## α-As2Te3 [C2/m], Si on As's site, on the 4i site with 6 Te neighbours at a mean 2.87 Å
DD-RSH-CAM results
remark: this method missed its lab check
most positive stable charge state: 1 e
lowest stable charge state q: -1 e

## bare silicon (001) surface with a 2×1 reconstruction, band of the umbrella of SiH3 bonded to Si (one mode per cell) at the reacting site after the step SiH4(g) → SiH3* + H* (at the two atoms of one dimer (bare Si and bare Si)), 2.4 nm² per periodic cell
r²SCAN+rVV10 results
remark: the product may have lower forms
vibrational frequency in the harmonic approximation: 863 cm^-1
ν̃_harm with H replaced by ²H: 639 cm^-1

## Cu [Fm-3m], Al dissolved
DFT (r2SCAN) results
remark: this method missed its lab check on differences between solutes
Q_vac (equilibrium, from the most stable site): 1.87 eV

## gas-phase dissociation Sn(iPr)(NMe2)2 → Sn(iPr)(NMe2) + NMe2
PBE0-D3(BJ)//ωB97X-D3(BJ) results
remark: not checked against measurements
ΔE_diss(0 K): 1.10 eV

## 5-layer stack of MoS2 in AbA BcB CbC AcA CaC stacking, stacking sequence read from the bottom up, capital letters denote anions
optB86b-vdW results
remark: not checked against measurements
difference in mean electrostatic potential at the atomic sites (layer 2 minus layer 1, counted from the bottom): -50.2 mV
difference in mean electrostatic potential at the atomic sites (layer 3 minus layer 2, counted from the bottom): 0.1 mV
difference in mean electrostatic potential at the atomic sites (layer 4 minus layer 3, counted from the bottom): 57.8 mV
difference in mean electrostatic potential at the atomic sites (layer 5 minus layer 4, counted from the bottom): -7.9 mV

## La-doped wurtzite Al0.75Sc0.25N with La on 8.33% of cation sites, (0001) film, -2% biaxial strain, one Al32Sc12La4N48 SQS
DFT (LDA) results
remark: not checked against measurements
lattice constant a: 3.206 Å
cell length c: 5.135 Å

## sinoite (Si2N2O), Zn substitutional on Si (ZnSi), charge 0, spin 1, about C1 symmetry, nucleus: N with 2 Si at 1.66 to 1.67 Å and 1 Zn at 1.92 Å, 3.03 Å from the atom with the most spin
hybrid DFT (HSE06) results
local p-channel spin population (PAW-sphere projection): 0.044 electrons

## amorphous 1:3:6 indium-gallium-zinc oxide, O atom (of a hydroxyl; neighbours Ga at 1.89 Å (which has 3 O), Ga at 1.95 Å (4 O); H at 0.988 Å; 0.99 Å from the defect) at an O vacancy holding two H (charge +2; as one H on metal and a hydroxyl; the missing O was bonded to 1 Ga and 3 Zn; nearest metals Ga at 1.7 Å, Zn at 2.0 Å, Zn at 2.1 Å, Zn at 2.4 Å and Ga at 3.3 Å)
LAK ΔSCF on r²SCAN geometries results
remark: a learned potential made the glass; includes a lasting rearrangement of the glass; without the cell's charged background, about 0.2 eV higher per unit of positive charge
core-electron binding energy shift ΔCEBE of O 1s from the O mean in the defect-free film: 2.03 eV

## amorphous In2O3, O atom (bonded to 3 In; to 4 In without the defect; 2.03 Å from the defect) at an O vacancy (charge +2; the missing O was bonded to 3 In; nearest metals In at 2.1 Å, In at 2.5 Å, In at 3.3 Å, In at 3.4 Å and In at 3.5 Å)
DFT (r2SCAN) results
remark: not checked against measurements; a learned potential made the glass; includes a lasting rearrangement of the glass; without the cell's charged background, about 0.2 eV higher per unit of positive charge; with the core hole its sign may differ
initial-state O 1s core-level shift (CLS) from the mean O binding energy in the defect-free film: 0.30 eV
initial-state ΔBE(O 1s) vs. the same atom without the defect: 0.24 eV

## amorphous SiO2 surface bearing 4.1 OH groups per nm², dichlorobis(cyclopentadienyl)hafnium adsorbed, in-plane cell area 1.45 nm²
optB88-vdW//r²SCAN+rVV10 results
remark: not checked against measurements; one patch of a glass that a learned potential made; the reference surface relaxed to a lower form; the slab has a lower form
adsorption energy for molecular (undissociated) adsorption, negative if favourable: -1.56 eV

## gas-phase reaction Ga(OH)2 → Ga(OH) + OH
a collision-limit estimate on ωB97M-V//PBE0-D3(BJ) results
remark: not checked against measurements
upper-limit estimate of log10(k∞ / s⁻¹) at T = 200 °C: -5.2
upper-limit estimate of log10(k∞ / s⁻¹) at T = 300 °C: -1.4
upper-limit estimate of log10(k∞ / s⁻¹) at T = 400 °C: 1.4

## Ir [Fm-3m], freestanding (111) thin film (t = 3.11 nm), slab of 14 atomic layers, ordered O adlayer (7.8 atoms/nm²) on the top surface, 300 K, transport along [10-1]
PBEsol + non-self-consistent spin-orbit coupling on rescaled r²SCAN geometries results
remark: not checked against measurements
G_ball/W (ΔEF = -0.2 eV): 53.2 G₀/nm
G_ball/W (ΔEF = -0.1 eV): 53.5 G₀/nm
G_ball/W (ΔEF = +0.1 eV): 52.1 G₀/nm
G_ball/W (ΔEF = +0.2 eV): 50.3 G₀/nm

## Y-doped wurtzite AlN with Y on 16.7% of cation sites, (0001) thin film under 0% biaxial strain, one quasirandom Al40Y8N48 supercell, monodomain state
DFT (LDA) results
remark: not checked against measurements
elastic modulus C11: 312 GPa
elastic modulus C12: 144 GPa
elastic modulus C13: 124 GPa
elastic modulus C33: 278 GPa
elastic modulus C44: 92 GPa

## Ni(tmeda)(CH3)Cl adsorbed on Ni(111), tmeda: tetramethylethylenediamine
RPBE//rev-vdW-DF2 results
remark: the same calculation in rev-vdW-DF2 missed its lab check
energy of formation from Ni(s), CH4(g), NH3(g), HCl(g) and H2(g): 8.36 eV

## SiH4(a) → SiH3(a) + H(a) on the Mo(110) surface with a preadsorbed chlorine density of 5.3 atoms/nm², slab cell with a surface area of 1.12 nm²
r²SCAN+rVV10//rev-vdW-DF2 results
remark: the same calculation in rev-vdW-DF2 missed its lab check on clean surfaces' barriers; the layer rearranges into a higher form than its reference, and a lower one may exist; it may split as it lands
reaction barrier measured from the adsorbed reactant: 0.05 eV

## amorphous 3:1:2 indium-gallium-zinc oxide, In atom (bonded to 6 O at 2.08 to 2.32 Å), melt-quench model no. 4, without defects
LAK on r²SCAN geometries results
remark: such values missed their lab check, which had only other elements; a learned potential made the glass
¹¹⁵In quadrupolar coupling constant C_Q: -149 MHz